DFT results

Si: the Si(001) surface with 1 As, 1 P and 4 H added, structure 781b9a
functional: PBEsol
E − E_start: -1.86 eV